## intermetallic MgSc<sub>5</sub>Ir<sub>4</sub> [P4/mmm, No. 123], (101) slab, slab thickness = 12.3 Å
r2SCAN+SOC results
density of states within about 0.2 eV of the Fermi energy: 0.504 states/eV per atom

## Ag<sub>2</sub>PO<sub>4</sub> [Fddd, No. 70], (001) slab, slab thickness = 5.9 Å
PBEsol results
density of states within about 0.2 eV of the Fermi energy: 0.492 states/eV per atom

## intermetallic Nb<sub>4</sub>W<sub>3</sub> [R-3m, No. 166], (0001) slab, slab thickness = 6.5 Å
HISS+SOC results
density of states within about 0.2 eV of the Fermi energy: 0.999 states/eV per atom

## HfPdSi (hafnium palladium silicide) [P-62m, No. 189]
PBEsol results
density of states within about 0.2 eV of the Fermi energy: 0.389 states/eV per atom
VRH shear modulus G: 85.30 GPa
isotropic Young's modulus in the Voigt–Reuss–Hill (VRH) scheme: 221.2 GPa
C<sub>11</sub>: 275.9 GPa
C<sub>12</sub>: 125.3 GPa
C<sub>13</sub>: 141.9 GPa

## La6Co2Pd, (11-20) film, about 14 Å thick ({10-10} on the underlying hexagonal axes)
HSEsol results
density of states within about 0.2 eV of the Fermi energy: 0.883 states/eV per atom

## intermetallic Mo<sub>5</sub>Ag [P2/m, No. 10]
PBEsol results
density of states within about 0.2 eV of the Fermi energy: 0.629 states/eV per atom
VRH shear modulus G: 77.47 GPa
isotropic Young's modulus in the Voigt–Reuss–Hill (VRH) scheme: 209.9 GPa
ν<sub>H</sub>: 0.355
polycrystalline longitudinal sound velocity: 5.735 km/s
polycrystalline shear wave velocity: 2.722 km/s

## intermetallic Ir<sub>4</sub>Co, (0001) film, film thickness ~11 Å, {111}-oriented with respect to the parent cubic axes, Rh in place of the outermost Ir
MS1 results
density of states within about 0.2 eV of the Fermi energy: 1.181 states/eV per atom
spin polarisation of the electronic states near the Fermi level: -7.45 %
max. atomic spin moment m<sub>s</sub>: 1.543 μ_B

## intermetallic TaNb<sub>8</sub>, (100) film, thickness ≈ 10 Å
HSE06 results
density of states within about 0.2 eV of the Fermi energy: 0.624 states/eV per atom

## K<sub>2</sub>NbCl<sub>2</sub>Br<sub>4</sub> [C2/m, No. 12], (001) slab, slab thickness = 11.8 Å
PBEsol results
density of states within about 0.2 eV of the Fermi energy: 1.040 states/eV per atom

## intermetallic Sc<sub>3</sub>Rh<sub>2</sub>In<sub>3</sub> [P-62m, No. 189], (10-10) slab, slab thickness = 6.4 Å
HISS results
density of states within about 0.2 eV of the Fermi energy: 0.607 states/eV per atom

## intermetallic Ni<sub>2</sub>Ga<sub>2</sub>Al, (11-20) film, approximately 8 Å thick, indexed in the ordered unit cell, with Sn on the outermost Al sites
MS-B86bl results
density of states within about 0.2 eV of the Fermi energy: 0.410 states/eV per atom

## TaNb3C2 [Pmn21], (100) surface, 9.2 Å film
vdW-DF2 results
density of states within about 0.2 eV of the Fermi energy: 0.633 states/eV per atom

## intermetallic Ti<sub>2</sub>TaMo<sub>3</sub> [P3m1, No. 156]
r²SCAN results
density of states within about 0.2 eV of the Fermi energy: 0.917 states/eV per atom

## CaPtAs (calcium platinum arsenide) [P-6m2, No. 187], (11-20) slab, slab thickness = 8.4 Å
PBEsol results
density of states within about 0.2 eV of the Fermi energy: 0.644 states/eV per atom

## intermetallic MoPt<sub>2</sub>Ag [P4/mmm, No. 123]
OFR2 results
density of states within about 0.2 eV of the Fermi energy: 0.572 states/eV per atom
Fermi-surface average of v<sub>F</sub>: 5.393 10⁵ m/s

## intermetallic ZnAl [P4/nmm, No. 129], (100) slab, slab thickness = 4.2 Å
HISS results
density of states within about 0.2 eV of the Fermi energy: 0.384 states/eV per atom

## intermetallic MgIrZn<sub>2</sub> [I4/mmm, No. 139]
HISS+SOC results
density of states within about 0.2 eV of the Fermi energy: 0.289 states/eV per atom
Fermi-surface average of v<sub>F</sub>: 8.099 10⁵ m/s

## intermetallic WCo<sub>2</sub>Ni [I4/mmm, No. 139], (100) slab, slab thickness = 5.4 Å
HSE06 results
density of states within about 0.2 eV of the Fermi energy: 0.841 states/eV per atom

## Ta3In [P4/mmm], (110) surface, 12.1 Å film
LDA results
density of states within about 0.2 eV of the Fermi energy: 0.757 states/eV per atom

## intermetallic Ti<sub>4</sub>VGa<sub>5</sub> [P4/mmm, No. 123], (110) slab, slab thickness = 3.9 Å
r²SCAN results
density of states within about 0.2 eV of the Fermi energy: 0.429 states/eV per atom
spin polarisation of the electronic states near the Fermi level: 39.16 %
max. atomic spin moment m<sub>s</sub>: 2.301 μ_B

## NiZrGeAs [P4/nmm, No. 129], (100) slab, slab thickness = 5.6 Å
r2SCAN+rVV10 results
density of states within about 0.2 eV of the Fermi energy: 0.846 states/eV per atom

## intermetallic VCuAl, (001) film, thickness ≈ 8 Å
r²SCAN results
density of states within about 0.2 eV of the Fermi energy: 0.559 states/eV per atom

## intermetallic Fe<sub>2</sub>ZnAl [I-4m2, No. 119]
vdW-DF2 results
density of states within about 0.2 eV of the Fermi energy: 0.643 states/eV per atom
Fermi-surface average of v<sub>F</sub>: 3.833 10⁵ m/s
spin polarisation of the electronic states near the Fermi level: -39.60 %
max. atomic spin moment m<sub>s</sub>: 2.255 μ_B

## intermetallic Mg<sub>2</sub>Sc<sub>2</sub>Zr [I4/mmm, No. 139]
r²SCAN results
density of states within about 0.2 eV of the Fermi energy: 0.805 states/eV per atom